First-principles data

crystal, space group, case, theory, calculated largest gap near EF [eV], calculated occupied-unoccupied gap [eV]
Sn3Si3N8, "Pm, monoclinic", "substitutional Al impurity at the Si site (site 2 of 3), 1 in 6", r2SCAN+D3(BJ), 1.824, 0.000